Simulation summary

Within PBEsol, Li2CaSiSe4 (I-4) is found to have a computed energy gap of 2.58 eV.